DFT results

Q: What does OFR2 give for Mo_Ti (q = 0) (12-fold site) in Ti3WMo2B4 (space group Amm2) (30-atom host supercell, chemical potentials taken from the elemental phases) (remark: doubtful: it includes the strain energy of another functional's geometry)?
A: The E_form is 0.6 eV.